Computed values

Formula; System; Functional; Remark; Result
amorphous SiCN:H dielectric whose H atomic fraction is 39% (represented by Si36N22C28H54); reaction Si-C + CH3OH → Si-OCH3 + H-C of one molecule with one Si-C bond, after the molecule has cleaved one typical 1.87 Å bond between the attacked Si center with 1 N and 3 C ligands and a leaving C connected to 2 H and 2 Si at 105, 113 and 117 degrees to that bond; r2SCAN+rVV10; the glass is a bond-switching model; "QTAIM charge of the attacked Si center 2.96 e; Bader charge of the leaving carbon -0.71 e; Bader charge on the O atom of the molecule -1.40 e; Bader charge of the transferred hydrogen 0.08 e"
organosilicate glass (SiCOH) with two methyl groups to three Si (modelled as Si27C18O45H54); reaction Si-CH3 + CH3OH → Si-OCH3 + CH4 of one molecule with one Si-CH3 bond, at one 1.83 Å bond picked as typical, with the attacked Si bonded to 3 O and 1 C, and the leaving C to 3 H and 1 Si at angles of 108°, 111° and 113° to the bond, before the molecule comes; r2SCAN+rVV10; the glass is a bond-switching model; "QTAIM charge of the attacked Si center 3.15 e; Bader charge of the leaving carbon -0.78 e"
hydrogenated amorphous silicon carbide (a-SiC:H, 42 at.% H, Si40C44H60 cell); reaction Si-C + H2 → Si-H + H-C of one molecule with one Si-C bond, at one 1.88 Å bond picked as typical, with the attacked Si bonded to 1 H and 3 C, and the leaving C to 2 H and 2 Si at angles of 108°, 111° and 112° to the bond, at the transition state; r2SCAN+rVV10; "the glass is a bond-switching model; other bonds change too"; "QTAIM charge of the attacked Si center 2.68 e; Bader charge of the leaving carbon -1.12 e; QTAIM charge of the molecule's attacking H atom -0.56 e; Bader charge of the transferred hydrogen 0.10 e"
low-k organosilicate glass (SiCOH) with a 1:1 CH3:Si ratio (Si22C22O33H66 supercell); reaction Si-CH3 + H2O → Si-OH + CH4 of one molecule with one Si-CH3 bond, TS at a single typical site (before reaction: bond length 1.84 Å, Si under attack with 3 O and 1 C neighbors, departing C with 3 H and 1 Si at 109°, 112° and 112° to the bond); r2SCAN+rVV10; the glass is a bond-switching model; "QTAIM charge of the attacked Si center 3.20 e; Bader charge of the leaving carbon -0.59 e; Bader charge on the O atom of the molecule -1.38 e; Bader charge of the transferred hydrogen 0.45 e"